Simulation summary

OH-terminated α-cristobalite SiO2(101) bearing 4.9 single Si–OH groups per square nanometer, C atom (in C4H14N3Sn; bonded to 3 H and N; one of 4 alike) of the adsorbed product of the step O-Sn(NMe2)3* + NH3 → O-Sn(NH2)(NMe2)2* + HNMe2 (earlier: Sn(NMe2)4 binds at O-H and loses NMe2 as HNMe2), adsorbed at an areal density of 0.61/nm²
functional: HSE06 ΔSCF on r2SCAN+rVV10 geometries
remark: not checked against measurements; the product may have lower forms
C 1s binding energy shift with respect to C bound to 3 H and one N in gas-phase TDMASn: 0.39 eV

H-covered Ru(0001) (θ = 1 ML, fcc sites), C atom (in CHF3, which has no bond to the surface; bonded to H and 3 F) of reacted CF3 (turned into CHF3 (with H from the slab, with no bond to the surface)), adsorbed at an areal density of 0.99/nm²
functional: r2SCAN ΔSCF on r2SCAN+rVV10 geometries
remark: not checked against measurements; other products may be lower
shift in C 1s core ionisation energy (binding energy plus adsorbate-free surface work function) relative to carbon attached to 4 H in CH4 gas: 6.16 eV
initial-state C 1s binding energy shift (vs. C bound to 4 H in gaseous CH4, work function of the adsorbate-free surface added): 7.53 eV
core-hole screening part of ΔEB(C 1s) relative to C coordinated by 4 H in CH4(g), with the adsorbate-free work function Φ added: -1.37 eV

bare Mo(110), C atom (bonded to O and Mo; one of 3 alike) of intact adsorbed Mo(CO)6, coverage 0.89 per nm²
functional: RPBE ΔSCF on r2SCAN+rVV10 geometries
remark: not checked against measurements; partly dissociated, with a bond stretched by over 18%
C 1s core-level shift (work function of the adsorbate-free surface added) with respect to C bound to O and Mo in gaseous molybdenum hexacarbonyl: -2.76 eV

Si(100)-(2×1) with two H atoms per dimer, one at each end, C atom (in C6H19AlN3; bonded to 3 H and N; C-N 1.48 Å; one of 2 alike) of reacted Al(NMe2)3 (turned into C6H19AlN3 (with H from the slab, on Si)), adsorbed at an areal density of 0.85/nm²
functional: r2SCAN ΔSCF on r2SCAN+rVV10 geometries
remark: not checked against measurements; other products may be lower
C 1s binding energy shift relative to C bonded to 3 H and N in gas-phase Al(NMe2)3: -0.09 eV
initial-state part of the C 1s shift (relative to C bonded to 3 H and N in gaseous Al(NMe2)3): 1.41 eV
final-state (screening) part of the C 1s shift (relative to C bonded to 3 H and N in gaseous Al(NMe2)3): -1.50 eV

bare α-Al2O3 (0001) substrate, C atom (in C2H6FSi; bonded to 3 H and Si; one of 2 alike) of reacted SiMe3F (split into C2H6FSi (on Al and O) and CH3 (on Al)), adsorbed at an areal density of 0.73/nm²
functional: PBEsol ΔSCF on r2SCAN+rVV10 geometries
remark: not checked against measurements; other products may be lower
core-level C 1s binding-energy shift (relative to C bonded to 3 H and Si in gaseous SiMe3F): -0.62 eV

hydroxylated monoclinic HfO2(-111), with 2.3 terminal OH and 2.3 bridging OH per nm², C atom (in C7H12HfNO; bonded to 3 H and N; one of 2 alike) of the adsorbed product of the step O-Hf(C5H5)(NMe2)2* + H2O → O-Hf(C5H5)(NMe2)(OH)* + HNMe2 (earlier: HfCp(NMe2)3 binds at O-H and loses NMe2 as HNMe2), coverage 0.76 per nm²
functional: r2SCAN ΔSCF on r2SCAN+rVV10 geometries
remark: not checked against measurements; the product may have lower forms
ΔEB(C 1s) relative to C bound to one N and 3 H in gaseous (C5H5)Hf[N(CH3)2]3: -0.60 eV
initial-state C 1s binding-energy shift vs. C bound to 3 H and N in gas-phase CpHf(NMe2)3: 0.57 eV
C 1s XPS shift, final-state part (ref. C bonded to 3 H and 1 N in HfCp(NMe2)3 gas): -1.17 eV